compound & case & functional & remark & mean internuclear distance r of the bonds taking part in the stretch [Å] \\
\hline
α-cristobalite SiO$_{2}$(101) surface with 4.9 single silanol groups per nm² & band of the antisymmetric Mo-Cl stretch of Cl bonded to Mo (one mode per cell) at the reacting site after the step O-MoCl4* + AlEt3 → O-MoEtCl3* + AlEt2Cl (earlier: MoCl5 binds at O-H and loses Cl as HCl), simulation cell of 1.6 nm² & rev-vdW-DF2 & the product may have lower forms & 2.297 \\